{"formula": "(101)-oriented α-cristobalite SiO2 with a single-silanol surface concentration of 4.9 × 10¹⁴ cm⁻²", "case": "C atom (in CH4AlO; bonded to 3 H and Al) of the adsorbed product of the step O-AlMe2* + H2O → O-AlMe(OH)* + CH4 (earlier: AlMe3 monomer binds at O-H and loses Me as CH4), surface coverage 0.61 nm⁻²", "xc": "r²SCAN ΔSCF on r²SCAN+rVV10 geometries", "remark": "not checked against measurements; the product may have lower forms", "C 1s core-level shift (CLS) referenced to C coordinated by 3 H and Al in the free AlMe3 molecule [eV]": -0.34, "ΔBE_initial(C 1s) vs. C bonded to 3 H and Al in AlMe3(g) [eV]": 0.13, "final-state (screening) part of the C 1s shift (relative to C bonded to 3 H and Al in gaseous AlMe3) [eV]": -0.47}
{"formula": "amorphous In-Ga mixed oxide with a molar In-to-Ga ratio of 3:1", "case": "In atom (bonded to 4 O; to 5 O without the defect; 2.59 Å from the defect) at an O vacancy (charge +2; the missing O was bonded to 2 In and 1 Ga; nearest metals In at 2.5 Å, In at 2.6 Å, Ga at 2.9 Å, Ga at 3.1 Å and In at 3.5 Å)", "xc": "LAK on r²SCAN geometries", "remark": "such values missed their lab check, which had only other elements; a learned potential made the glass", "C_Q (e²qQ/h) of ¹¹⁵In [MHz]": 228}
{"formula": "clean stepped Si(001)-2×1 with rebonded SB steps", "case": "reaction AsH3(g) → AsH2* + H* (dissociative adsorption) at the two atoms of the upper terrace's last dimer (bare Si and bare Si), lateral cell area of 4.73 nm²", "xc": "r²SCAN+rVV10", "remark": "this method missed its lab check on barriers; the steps were kept buckled, though a level form with spins is lower in some methods", "E_a from the adsorbed state [eV]": 0.53, "energy of the transition state above the separated reactants [eV]": -0.24, "reverse activation energy [eV]": 2.13}
{"formula": "tetragonal WSi2", "sg": "No. 139", "case": "Ag_{Si}, element-rich limits at μ_i = μ_i(pure element) or where a vacancy formation energy reaches zero, other compounds neglected", "xc": "RPBE on r²SCAN geometries", "remark": "not checked against measurements; may not be converged with the cell's size", "Ag impurity formation energy in the W-rich limit, referenced to bulk Ag [eV]": 2.15, "Ag impurity formation energy in the Si-rich limit, referenced to bulk Ag [eV]": 2.61}